Computed values

Within DFT (PBEsol), silver gallium telluride (AgGaTe₂) (I4̄2d) (remark: doubtful: the gap is so narrow that the bands may be inverted) is found to have a hole mass (harmonic mean over directions) of 0.075 m_e.

NbOsSb (F-43m) was studied in DFT (PBEsol) (remark: doubtful: the gap is so narrow that the bands may be inverted), where its hole mass (harmonic mean over directions) equals 0.524 m_e.

Within DFT (PBEsol), silver titanium fluoride (Ag₂TiF₆) (P3̄1m) is found to have a hole mass (harmonic mean over directions) of 5.048 m_e.

Within LAK, MgCd₃SeTe₃ (P3m1) is found to have a hole mass (harmonic mean over directions) of 0.333 m_e.

GaAl₂B₂Sb₅ (Imm2) was studied in DFT (r2SCAN) (remark: doubtful: the gap is so narrow that the bands may be inverted), where its hole mass (harmonic mean over directions) equals 0.160 m_e.

Sr₂AuO₂Br (R3̄m) was studied in SG4 (remark: doubtful), where its hole mass (harmonic mean over directions) equals 6.095 m_e.

Within DFT (LDA), Ba2SrH3O3Br3 (R3) is found to have a hole mass (harmonic mean over directions) of 1.212 m_e and an energy of mixing from SrHOBr and BaHOBr in the P3m1 structure of -1.986 meV/atom.

Within TASK, tungsten tin sulfide (WSnS₄) (P6̄m2) is found to have a hole mass (harmonic mean over directions) of 0.711 m_e.

yttrium scandium gallium nitride (YSc₂GaN₄) (Pm) was studied in MVS, where its hole mass (harmonic mean over directions) equals 0.622 m_e.

K2NaAs (F-43m) was studied in DFT (r2SCAN), where its hole mass (harmonic mean over directions) equals 0.466 m_e.

Within PBEsol+U, zinc tungsten nitride (Zn₃WN₄) (I4̄2m) (remark: doubtful) is found to have a hole mass (harmonic mean over directions) of 1.799 m_e.

francium rubidium bismuth hydride (Fr₂RbBiH₆) (Fm3̄m) was studied in HSE12, where its hole mass (harmonic mean over directions) equals 1.080 m_e, its shear modulus (Hill average) equals 8.28 GPa, its Young's modulus (Hill average) equals 20.92 GPa, its elastic constant C11 equals 31.57 GPa, its elastic constant C12 equals 6.24 GPa and its elastic constant C44 equals 6.20 GPa.

Na₂Mg₂SbP (P4/nmm) ((2,2) superlattice) was studied in LAK, where its hole mass (harmonic mean over directions) equals 0.466 m_e.

Within DFT (LDA), Al₃As₂Sb (P3m1) is found to have a hole mass (harmonic mean over directions) of 0.232 m_e, a shear modulus (Hill average) of 36.58 GPa, a Young's modulus (Hill average) of 92.99 GPa, an elastic constant C11 of 122.6 GPa and an elastic constant C12 of 42.49 GPa.

Within r²SCAN+D3(BJ), NaLi₅Br₂I₄ (Cmmm) is found to have a hole mass (harmonic mean over directions) of 0.960 m_e.

Within DFT (PBEsol), GaAlPSb (Pmc2₁) (remark: doubtful: the gap is so narrow that the bands may be inverted) is found to have a hole mass (harmonic mean over directions) of 0.186 m_e.

Within DFT (PBEsol), K₂LiI₂Br (Immm) (remark: doubtful) is found to have a hole mass (harmonic mean over directions) of 1.268 m_e.

rubidium magnesium antimonide (RbMg₄Sb₃) (R3̄m) was studied in AK13, where its hole mass (harmonic mean over directions) equals 0.461 m_e.

InAl₃P₂Bi₂ (Amm2) was studied in hybrid DFT (HSE06), where its hole mass (harmonic mean over directions) equals 0.210 m_e, its shear modulus (Hill average) equals 32.45 GPa, its Young's modulus (Hill average) equals 82.39 GPa, its highest zone-centre vibration of the computed cell equals 374.3 cm⁻¹, its Poisson's ratio (Hill average) equals 0.269 and its longitudinal speed of sound in a polycrystal equals 4.446 km/s.

Within DFT (PBEsol), CaGa2As2O7 (R32) is found to have a hole mass (harmonic mean over directions) of 2.912 m_e.

NaSr2LaS4 (P2/m) was studied in DFT (PBEsol), where its hole mass (harmonic mean over directions) equals 0.819 m_e, its shear modulus (Hill average) equals 31.34 GPa, its Young's modulus (Hill average) equals 78.37 GPa, its Poisson's ratio (Hill average) equals 0.250 and its longitudinal speed of sound in a polycrystal equals 4.989 km/s.

Within TASK, ordered BiTe₀.₅S₁.₅ (P1) is found to have a hole mass (harmonic mean over directions) of 0.365 m_e.

Within DFT (PBEsol), Cd₂ZnSeSTe (C2) is found to have a hole mass (harmonic mean over directions) of 0.166 m_e, a shear modulus (Hill average) of 18.65 GPa, a Young's modulus (Hill average) of 50.17 GPa, a highest zone-centre vibration of the computed cell of 276.5 cm⁻¹, an energy of mixing from Cd2ZnS2Te and Cd2ZnSe2Te in the Imm2 structure of 0.093 meV/atom and a Poisson's ratio (Hill average) of 0.345.

Cs₂Rb₂AuI₂Cl (P2/m) was studied in DFT (r2SCAN) (remark: doubtful: two programs disagree under PBEsol), where its hole mass (harmonic mean over directions) equals 1.581 m_e.